{"compound": "Lu4Y2Os9Al3", "space_group": "R-3m", "method": "r2SCAN", "largest local moment [μ_B]": 0.50, "magnetic polarization J [T]": 0.14, "absolute spin polarisation at the Fermi level [%]": 38, "energy change from FM to the most stable non-FM ordering [meV per magnetic atom]": 3}
{"compound": "anti-PbO-type cobalt(II) selenide", "method": "r2SCAN", "largest local moment [μ_B]": 1.80, "magnetic polarization J [T]": 0.00, "absolute spin polarisation at the Fermi level [%]": 0.0, "energy change from FM to the most stable non-FM ordering [meV per magnetic atom]": -87}
{"compound": "Cs4CrAgAs3", "space_group": "Pm", "method": "r²SCAN+rVV10", "largest local moment [μ_B]": 3.35, "magnetic polarization J [T]": 0.00, "energy change from FM to the most stable non-FM ordering [meV per magnetic atom]": -94}
{"compound": "KCuMnF6", "space_group": "I4/mmm", "method": "r²SCAN+U", "remark": "the magnetic order is undecided", "largest local moment [μ_B]": 3.32, "magnetic polarization J [T]": 0.37, "absolute spin polarisation at the Fermi level [%]": 64, "energy change from FM to the most stable non-FM ordering [meV per magnetic atom]": -30}